Simulation summary

Calculations on an O atom (bonded to 2 In and 1 Zn at 1.97 to 2.06 Å) in InGaZnO4 (amorphous, low density, 5.24 g/cm³) (sample 7, generated by quenching, no defect introduced) with r2SCAN with semicore states (remark: such values missed their lab check; a learned potential made the glass) yield a ¹⁷O NMR quadrupolar coupling parameter C_Q of 2.97 MHz.